PBE run on FeCoB2 (space group P21/m), under uniaxial strain of +1.5% in the [010] direction finished: net magnetic moment = 0.3 μB/atom